| Compound | Symmetry | Functional | Electron effective mass m* [m_0] |
|---|---|---|---|
| KHgPS4 | I-4 | BEEF-vdW | 0.74 |